Simulation summary

Compound, Space group, Method, Remark, Result
TiSiC₂, #115, DFT-r2SCAN, -, lattice parameter a 3.182 Å; cell parameter along the c axis 9.258 Å; ρ 3.542 g cm⁻³; mean NN distance 1.946 Å; minimum first-shell distance around C 1.902 Å; longest C bond length in the first coordination shell 2.038 Å
CsRbAg2BrCl3, Cm, r2SCAN+rVV10, doubtful: it includes the strain energy of another functional's geometry, heat of formation -1.43 eV atom⁻¹